DFT results

formula  system  method  remark  relative contribution of the named vibration to the band [%]
α-cristobalite SiO₂(101) with a single-silanol density of 4.9 nm⁻²  band of the Zn-O stretch of OH bonded to Zn (mixed with the Zn-O stretch of O bonded to Si and Zn; motion of the slab's own bonds; one mode per cell) at the reacting site before the step Zn-O-H* + Hf(NMe2)4 → Zn-O-Hf(NMe2)3* + HNMe2 (earlier: ZnMe2 binds at O-H and loses Me as CH4, then H2O replaces the grafted group's Me with OH, releasing CH4), A_cell = 1.6 nm²  r2SCAN+rVV10  less sure, as it couples to atoms that were held  52
hydroxylated monoclinic HfO₂(-111) slab carrying 2.3 bridging and 2.3 terminal OH groups per square nanometer  band of the torsion of OH bonded to Hf (mixed with the bend of OH bonded to Hf; motion of the slab's own bonds; one mode per cell) at the reacting site after the step O-H* + O-Hf(OH)3* → (O)2Hf(OH)2* + H2O (earlier: HfCl4 binds at O-H and loses Cl as HCl, then H2O replaces the grafted group's Cl with OH, releasing HCl (three times)), A_cell = 1.3 nm²  r2SCAN+rVV10  the product may have lower forms; less sure, as it couples to atoms that were held  41